Task: estimate the r2SCAN result for an O atom (bonded to 1 In, 1 Ga and 1 Zn; 3.19 Å from the defect) at interstitial H (charge +1; as a hydroxyl; nearest metals Ga at 2.5 Å, Ga at 2.6 Å, In at 2.6 Å, Ga at 2.9 Å and Zn at 3.1 Å) in a-InGaZnO4 (remark: such values missed their lab check; a learned potential made the glass).
Answer: quadrupole coupling C_Q of ¹⁷O 3.85 MHz and field-gradient asymmetry η 0.88